Computed values

| Formula | Space group | Method | Remark | Result |
|---|---|---|---|---|
| Pb3ZrHf2O9 (lead zirconium hafnium oxide) | No. 8 | DFT (PBEsol) | doubtful | hole effective mass (harmonic mean over directions) 0.826 m₀ |
| Mg-Hf-Zn compound MgHfZn | No. 129 | DFT (PBEsol) | - | E_form -0.10 eV atom⁻¹ |